{"formula": "CrRb2O4", "sg": "Pnma", "case": "(010) facet, O termination above Rb2CrO2", "xc": "r2SCAN meta-GGA", "γ_surf [J m-2]": 0.30}
{"formula": "LaTi2O5", "sg": "Pmmn", "case": "(011) surface, ending in O over La", "xc": "r2SCAN meta-GGA", "γ_surf [J m-2]": 1.34}
{"formula": "Bi2Zn2Ba2O", "sg": "P6_3/mmc", "case": "(10-10) facet, Ba (out of 4 Ba) termination above Zn2O (out of Zn2Bi2O), 2 Bi (out of Zn2Bi2O), 3 Ba (out of 4 Ba) and Zn2Bi2O", "xc": "r²SCAN+rVV10", "γ_surf [J m-2]": 1.00}
{"formula": "MoAl3", "sg": "C2/m", "case": "(51-2) surface, ending in MoAl3 over MoAl3", "xc": "r2SCAN meta-GGA", "γ_surf [J m-2]": 1.82}
{"formula": "Ni2CuAl3", "sg": "P4/mmm", "case": "(100) surface, ending in half a plane of Al over Ni2Cu", "xc": "r2SCAN meta-GGA", "γ_surf [J m-2]": 2.24}
{"formula": "CuYSb2", "sg": "P4/nmm", "case": "(100) facet, CuYSb2 termination above CuYSb2", "xc": "r2SCAN meta-GGA", "γ_surf [J m-2]": 0.85}
{"formula": "NiYBC", "sg": "P4/nmm", "case": "(001) facet, YC termination above B", "xc": "r2SCAN meta-GGA", "γ_surf [J m-2]": 1.44}
{"formula": "TaPt3", "sg": "Pmmn", "case": "(010) surface, ending in half a plane of TaPt over 2 Pt", "xc": "r2SCAN meta-GGA", "γ_surf [J m-2]": 2.54}
{"formula": "V6ZnAl5", "sg": "Immm", "case": "(001) surface, ending in V2Al over Al", "xc": "r2SCAN meta-GGA", "γ_surf [J m-2]": 1.89}
{"formula": "Ca4SbAsO", "sg": "I4mm", "case": "(110) facet, a half-occupied layer of Ca termination above Ca2SbAsO", "xc": "r2SCAN meta-GGA", "γ_surf [J m-2]": 0.77}
{"formula": "GaCuRh2", "sg": "Fm-3m", "case": "(111) facet, a half-occupied layer of Ga termination above Rh", "xc": "r2SCAN meta-GGA", "γ_surf [J m-2]": 2.32}
{"formula": "B6P", "sg": "R-3m", "case": "(0001) facet, 3 B termination above P, 3 B and 3 B", "xc": "r2SCAN meta-GGA", "γ_surf [J m-2]": 3.00}
{"formula": "B2 TaRu", "sg": "Pm-3m", "case": "(100) surface, ending in half a plane of Ru over Ta", "xc": "r2SCAN meta-GGA", "γ_surf [J m-2]": 2.54}
{"formula": "RhYGe", "sg": "Pnma", "case": "(101) facet, Y2Ge termination above Rh", "xc": "r2SCAN meta-GGA", "γ_surf [J m-2]": 1.20}
{"formula": "HgOHF", "sg": "P2_12_12_1", "case": "(001) facet, OHF termination above Hg", "xc": "r2SCAN meta-GGA", "γ_surf [J m-2]": 0.46}
{"formula": "LaRu2Si2", "sg": "I4/mmm", "case": "(101) surface, ending in Si over Ru", "xc": "r2SCAN meta-GGA", "γ_surf [J m-2]": 2.11}
{"formula": "Y3PTe2", "sg": "C2/m", "case": "(001) facet, a half-occupied layer of Te termination above 3 Y", "xc": "r²SCAN+rVV10", "γ_surf [J m-2]": 1.14}
{"formula": "Al7Ag2Y3", "sg": "R-3m", "case": "(01-12) facet, AgAl2 termination above Y", "xc": "r2SCAN meta-GGA", "γ_surf [J m-2]": 1.30}
{"formula": "Ruddlesden-Popper Zr2Ba3S7", "sg": "I4/mmm", "case": "(100) facet, Zr2Ba3S7 termination above Zr2Ba3S7", "xc": "r²SCAN+rVV10", "γ_surf [J m-2]": 0.63}
{"formula": "wolframite InTaO4", "sg": "P2/c", "case": "(010) surface, ending in 2 O over In", "xc": "r2SCAN meta-GGA", "γ_surf [J m-2]": 0.97}
{"formula": "La2O2Se", "sg": "P-3m1", "case": "(10-10) facet, a half-occupied layer of Se termination above LaO", "xc": "r2SCAN meta-GGA", "γ_surf [J m-2]": 0.94}
{"formula": "cubic Laves phase YCo2", "sg": "Fd-3m", "case": "(111) surface, ending in half a plane of Co over Y", "xc": "r2SCAN meta-GGA", "γ_surf [J m-2]": 1.37}
{"formula": "VTmO4", "sg": "I4_1/amd", "case": "(100) facet, O termination above TmVO2", "xc": "r2SCAN meta-GGA", "γ_surf [J m-2]": 0.68}
{"formula": "Y2(CO3)2(C2O4)·2H2O", "sg": "Cmcm", "case": "(010) facet, a half-occupied layer of O termination above C", "xc": "r²SCAN+rVV10", "γ_surf [J m-2]": 0.44}
{"formula": "Mn2CaSrO6", "sg": "Pmc2_1", "case": "(110) facet, O termination above a half-occupied layer of Mn and O", "xc": "r²SCAN+U", "γ_surf [J m-2]": 1.33}
{"formula": "Bi3SbS6", "sg": "P2_1/m", "case": "(10-1) facet, S termination above Bi", "xc": "r²SCAN+rVV10", "γ_surf [J m-2]": 0.34}
{"formula": "SrLiP3O9", "sg": "P-1", "case": "(010) facet, O termination above O, O and P", "xc": "r2SCAN meta-GGA", "γ_surf [J m-2]": 0.51}
{"formula": "Mg2Ir2Ge", "sg": "Immm", "case": "(001) surface, ending in Mg over Ir2Ge", "xc": "r2SCAN meta-GGA", "γ_surf [J m-2]": 1.02}
{"formula": "epsilon-SnCu3", "sg": "Pmmn", "case": "(001) facet, Sn termination above Cu", "xc": "r2SCAN meta-GGA", "γ_surf [J m-2]": 0.89}
{"formula": "Y2Pt", "sg": "Pnma", "case": "(100) surface, ending in Y over Y and Pt", "xc": "r2SCAN meta-GGA", "γ_surf [J m-2]": 1.27}
{"formula": "Al10MgO16", "sg": "R3m", "case": "(11-20) facet, a half-occupied layer of Al4O8 termination above MgAl6O8", "xc": "r2SCAN meta-GGA", "γ_surf [J m-2]": 2.00}
{"formula": "IrGe", "sg": "Pnma", "case": "(001) facet, Ge termination above Ir", "xc": "r2SCAN meta-GGA", "γ_surf [J m-2]": 1.62}